Q: What does AM05 give for rhombohedral V2Se3 in R-3c, no. 167?
A: The average DOS within approximately ±0.2 eV of the Fermi level is 0.858 states/eV per atom.

Task: estimate the r2SCAN meta-GGA result for rhombohedral ordered SnS0.2Se0.6Te0.2 in R3m, no. 160 (at 1 gigapascals) (remark: doubtful: the cell's symmetry or starting geometry may have kept it from a lower structure).
Answer: computed Eg 0.00 eV